Simulation summary

We ran ωB97M-V//r2SCAN+rVV10 on a neutral Ge atom on Si's site in H-terminated Si(001)-(2×1) under −1.5% biaxial strain (periodic surface cell, 2.29 nm²) (remark: r2SCAN+rVV10 missed its lab check) and found that its E_seg, 9th → 6th layer (negative if favorable) is 0.00 eV.
We ran DFT (PBEsol) on an isolated Cu adatom at an Al-alloyed close-packed step edge on Cu(100) (Al in alternate edge sites) (remark: the added element's arrangement is assumed) and found that its ΔE(terrace → step foot) is -0.417 eV.
We ran r2SCAN+rVV10//rev-vdW-DF2 on the reaction cyclo[C(CHCH3)CHCHCHCH]* → cyclo[C(CH)CHCHCHCH]* + CH3* on Ni-terminated δ-Ni2Si(100) (axes b < a < c) (remark: the same calculation in rev-vdW-DF2 missed its lab check) and found that its activation barrier relative to the adsorbed reactant is 1.59 eV and its apparent activation barrier, referenced to the gas-phase reactant is -1.40 eV.
We ran B2GP-PLYP-D3(BJ)//ωB97X-D3(BJ) on the gas-phase ion-pair formation e⁻ + CuCp(py) → CuCp⁻ + pyridine⁺ + e⁻ (py: pyridine) (remark: not checked against measurements; a structure keeps a stray imaginary mode) and found that its thermodynamic threshold (T = 0 K) is 10.06 eV.
We ran LAK on r2SCAN geometries on an O atom (neighbours Ga at 1.84 Å (which has 4 O), Ga at 1.96 Å (5 O), In at 2.11 Å (5 O); 2.43 Å from the defect) at an O vacancy (charge +2; the missing O was bonded to 1 In, 1 Ga and 1 Zn; nearest metals In at 2.5 Å, Zn at 2.7 Å, Ga at 2.8 Å, Zn at 3.0 Å and In at 3.1 Å) in amorphous InGaZnO4 of low density (5.24 g/cm³) (remark: such values missed their lab check; a learned potential made the glass) and found that its ¹⁷O NMR quadrupolar coupling parameter C_Q is 2.65 MHz and its asymmetry ηQ of the quadrupole coupling tensor is 0.15.
When cleavage through a sheet of Be on Co sites in the (0001) plane of Co (P63/mmc, No. 194) (beryllium sheet concentration 4.78/nm², equivalent to 1 in every 4 primitive planar cells, neutral supercell, split at an interlayer distance of 1.98 Å) is calculated with DFT (PBEsol), the largest local moment μ_max for a cleavage gap opened by 2.2 Å without relaxation is 1.76 μ_B and the largest site magnetic moment with the two halves moved rigidly far apart is 1.75 μ_B.
When interstitial fluorine (F_i) in Al3YN4 (Cm, No. 8) (ordered alloy) is calculated with DFT (r2SCAN) (remark: the guest may have taken a host atom's site), the Q_Bader(F), q = +2 is -0.92 e and the Q_Bader(F), q = +1 is -0.92 e.
We ran DFT (PBEsol) on interstitial H at the 1/2⟨110⟩ edge dislocation in Rh (Fm-3m) (Burgers vector 1/2⟨110⟩, line along ⟨112⟩, glide plane (111), one defect per 9.3 Å of line) (remark: the same calculation in r2SCAN missed its lab check in other metals) and found that its binding energy to the dislocation (positive = attractive) is 0.24 eV.
When the gas-phase reaction TaF4(NEt2) → TaF4 + NEt2 is calculated with r2SCAN-D4//PBE0-D3(BJ) (remark: not checked against measurements), the bond strength as the dissociation enthalpy at T = 298 K is 341.7 kJ mol⁻¹.
We ran r2SCAN ΔSCF on r2SCAN+rVV10 geometries on an N atom (in C6H16HfN2; bonded to 2 C and Hf, and to Hf of the surface) of the adsorbed product of the step O-H* + O-Hf(NEtMe)3* → (O)2Hf(NEtMe)2* + HNEtMe (earlier: Hf(NEtMe)4 binds at O-H and loses NEtMe as HNEtMe) on hydroxylated monoclinic HfO2 (001) facet with 7.6 μ-OH groups per nm² (0.95 nm⁻² coverage) (remark: not checked against measurements; the product may have lower forms) and found that its N 1s BE shift with respect to N attached to 2 C and one Hf in gas-phase tetrakis(ethylmethylamino)hafnium is 0.07 eV, its N 1s core-level shift in the initial-state approximation, referenced to N bonded to 2 C and one Hf in the free Hf(NEtMe)4 molecule is 0.93 eV and its ΔBE_final-state(N 1s) relative to N bonded to 2 C and Hf in TEMAHf(g) is -0.86 eV.
When LaNiP (P63/mmc) (r2SCAN structure) is calculated with DFT (PBEsol), the ballistic conductance per unit area across the (0001) plane is 0.156 ×10¹⁵ S/m², the ballistic conductance per unit area across the (10-10) plane is 0.349 ×10¹⁵ S/m², the ballistic conductance per unit area across the (11-20) plane is 0.352 ×10¹⁵ S/m² and the ballistic conductance per unit area across the (10-11) plane is 0.344 ×10¹⁵ S/m².
When the Σ3 asymmetric [1-10] tilt GB with boundary planes (22-1) and (001) in CsCl-type RhAl is calculated with RPBE (remark: not checked against measurements), the GBE (grain boundary energy) is 1.074 J m⁻².